Simulation summary

We ran PBEsol ΔSCF on r2SCAN+rVV10 geometries on a surface Hf atom (bonded to 6 O, and to F of the adsorbate; 1.9 Å below the adsorbate-free surface's top heavy atom; one of 2 alike) beside intact adsorbed octafluorocyclobutane on hydroxylated (-111) face of monoclinic-phase HfO2 bearing 2.3 terminal and 2.3 bridging OH groups per square nanometer (adsorbed at an areal density of 0.76/nm²) (remark: its lab check passed, but had no case like this; its calibration, in a metal, may not carry over; less sure for a transition metal in a compound) and found that its Hf 4f7/2 core-level binding energy (CLBE, from the surface's pre-adsorption vacuum level, aligned to one measured peak) is 21.17 eV.

When an inhibitor layer of (dimethylamino)trimethylsilane (bound by SiMe3(NMe2) + H* → SiC3H9* + C2H7N) on β-Si3N4(0001) with 6.0 OH and 6.0 NH per nm² (1.50 nm² cell) is calculated with ωB97M-V//r2SCAN+rVV10 (remark: r2SCAN+rVV10 missed its lab check on layers' densities and losses; the slab has a lower form), the full-layer coverage, until sites run out or further molecules gain over 0.5 eV less than the first is 2.0 molecules per nm².

When antimony occupying the silicon site at a single Shockley fault with (3,1) stacking on the (0001) plane of SiC (P63mc) (4H, Zhdanov sequence towards the Si face, q = +1) is calculated with r2SCAN (VASP) (remark: not checked against measurements; uncertain by about 0.005 eV from the potential step across the fault), the segregation energy (on the site nearest the fault plane, negative if bound, from the bulk's hexagonal site, from the side of the polar fault on which the guest's energy is lower) is 0.059 eV and the segregation energy (on the lowest site near the fault, negative if bound, from the bulk's hexagonal site, from the side of the polar fault on which the guest's energy is lower) is 0.024 eV.

When ClF3 on an a-Al2O3 surface with an OH density of 7.2 nm⁻² (coverage 0.90 per nm², reacted: split into OFCl (with O from the surface, unbound) and 2 × F (on Al), 2 Cl-F bonds opened) is calculated with RPBE-D3//r2SCAN+rVV10 (remark: not checked against measurements; one small patch, and a learned potential made the glass; the surface is metastable, as it has a lower form; other products may be lower), the ΔE_ads, reactive, from the gas phase (exothermic < 0) is -2.28 eV.